amorphous InGaZnO4 (a-InGaZnO4), In atom (bonded to 5 O; 3.20 Å from the defect) at an O vacancy holding two H (charge 0; as two H on metals; the missing O was bonded to 1 Ga and 3 Zn; nearest metals Zn at 1.7 Å, Zn at 1.9 Å, Zn at 2.5 Å, Ga at 3.1 Å and In at 3.4 Å) by LAK on r2SCAN geometries (remark: such values missed their lab check, which had only other elements; a learned potential made the glass) -> quadrupole coupling C_Q of ¹¹⁵In -90 MHz
OH-terminated α-cristobalite SiO2(101) bearing 4.9 single Si–OH groups per square nanometer, N atom (in C6H18N3Sn; bonded to 2 C and Sn) of the adsorbed product of the step O-H* + Sn(NMe2)4 → O-Sn(NMe2)3* + HNMe2, coverage 0.61 per nm² by PBEsol ΔSCF on r2SCAN+rVV10 geometries (remark: its lab check passed, but had no case like this; the product may have lower forms) -> core-level N 1s binding energy (from the vacuum level of the adsorbate-free surface, calibrated to one measured line) 404.33 eV
amorphous In-Zn-O (In:Zn = 1:2) containing one interstitial O2 molecule, mean over sites beside voids by DD-PBE0 (remark: a learned potential made the glass; not checked against measurements, and a related check on crystals missed) -> effective correlation energy U 0.41 eV
wurtzite ZnO in P63mc, F on O's site next to a vacancy of Zn, charge -1 by r2SCAN -> Bader charge of O (mean over 2 atoms 4.0 Å from the defect's centre) -1.27 e, Bader charge of Zn (mean over 2 atoms 4.2 Å from the defect's centre) 1.27 e